{"formula": "Co substituting for Al at the coincidence interface of Al-terminated θ-CuAl2(001) with TiN(001)", "case": "A = 0.72 nm² per solute, coincidence lattice of 1:4 surface meshes, azimuthal rotation 0°, TiN strained by 0.3% and 0.3%", "xc": "r2SCAN", "remark": "not checked against measurements; an idealized interface, with no sites tried inside the TiN", "EFS^seg, bulk CuAl2 substitutional site to CuAl2 fracture surface (negative if bound) [eV]": -0.25}